DFT results

DFT (LDA) run on Sn3Ge3SeS3Te2 in P1, P1 order with 50% unlike pairs (remark: doubtful: it includes the strain energy of another functional's geometry) finished: energy relative to the Cm order = -0.265 meV/atom
DFT-PBEsol run on FeAg3F7 in Cmmm, +5.4% shear strain between [100] and [001] finished: reflectance at 589 nm = 1.841 %, refractive index at 589 nm = 1.196, extinction coefficient at 589 nm = 0.227, refractive index at 193 nm = 1.611, extinction coefficient at 193 nm = 0.482
DFT-HSE06 run on Ta2Ti2WRu3 in P4mm finished: density of states within about 0.2 eV of the Fermi level = 0.318 states/eV per atom
DFT-r2SCAN run on Rb3TcH6 in Fm-3m finished: volume = 18 Å³ per atom
PET-OMat-S (machine-learned potential) run on Mg3InN3 in P63/mmc finished: volume = 15 Å³ per atom
GLLB-SC run on HfO2 in Pbcn, -0.75% uniaxial strain along [001] (remark: doubtful) finished: hole mass (harmonic mean over directions) = 3.648 m_e
WC run on BiFe2AlO6 in P4/mmm finished: density of states within about 0.2 eV of the Fermi level = 0.441 states/eV per atom, spin polarisation near the Fermi level = -34.12 %, largest spin moment on one atom = 2.513 μB
DFT-r2SCAN run on Zr3W3Ir2 in Pmm2, on the lattice of Zr3Nb3Ir2 finished: density of states within about 0.2 eV of the Fermi level = 0.684 states/eV per atom
DFT-HSE06 run on Zr2Ti4GeAs2 in Amm2 finished: density of states within about 0.2 eV of the Fermi level = 0.245 states/eV per atom
SevenNet-0 (machine-learned potential) run on Co8TiMn3Ga4 in Pm-3m finished: volume = 12 Å³ per atom
DFT-PBEsol run on Al5P2AsSb2 in Cm (remark: doubtful: it relaxed to a cell whose proportions differ from the given one's by over 8%) finished: volume = 24 Å³ per atom
SevenNet-l3i5 (machine-learned potential) run on YAuOS in Cmme finished: volume = 18 Å³ per atom
DFT (LDA) run on AgAl2Te4 in P-42m finished: lowest optical phonon at the zone centre (negative if imaginary) = 50.24 cm⁻¹
DFT-PBEsol run on MoSi2 in P4/mmm, on the lattice of FeSi2 finished: mean distance to the nearest neighbour = 2.217 Å, mean distance from the Mo site to its 8 nearest neighbours = 2.410 Å
DFT-HSE06 run on C5Br8F4N2O in C2/c finished: calculated smallest direct gap = 3.991 eV
DFT-r2SCAN run on SiIn in I-4m2 finished: calculated band gap = 0.0 eV
CAM-B3LYP run on C4H10N4S2 in P-1, at 4 GPa finished: calculated band gap = 7.6 eV
HSE06+D3 run on CBrAs in R3m, -1.5% biaxial strain in the (0001) plane, other dimensions held finished: mean distance to the nearest neighbour = 1.698 Å, shortest distance from As to its first shell of neighbours = 1.656 Å, longest distance from As to its first shell of neighbours = 1.656 Å
SCAN run on InGaAs2 in P3m1 finished: energy of formation = -0.3 eV per atom
r2SCAN+D3(BJ) run on Cd3Be2STe4 in Cm finished: calculated band gap = 1.7 eV
rVV10 run on Pt2RhCo4Ni in P4/mmm finished: orbital moment of the most magnetic element = 0.104 μB, Poisson's ratio (Hill average) = 0.291, longitudinal speed of sound in a polycrystal = 5.183 km/s, transverse speed of sound in a polycrystal = 2.814 km/s, elastic Debye temperature = 397.4 K
HSE06+D3(BJ) run on ZrTeS2 in Pm (remark: doubtful) finished: calculated smallest direct gap = 0.660 eV
PET-OMAD-S (machine-learned potential) run on Hg2SnSiAs4 in Aem2 finished: shear modulus (Hill average) = 21.97 GPa, Young's modulus (Hill average) = 58.28 GPa, highest zone-centre vibration of the computed cell = 387.3 cm⁻¹, energy relative to the I-4 order = 38.71 meV/atom, Poisson's ratio (Hill average) = 0.327, longitudinal speed of sound in a polycrystal = 3.559 km/s
DFT-r2SCAN run on In5GaSb6 in C222, +1% biaxial strain in the (010) plane finished: lattice constant a = 6.552 Å, lattice constant b = 19.25 Å, lattice constant c = 6.555 Å, density = 5.521 g/cm³, mean distance to the nearest neighbour = 2.781 Å, shortest distance from Sb to its first shell of neighbours = 2.698 Å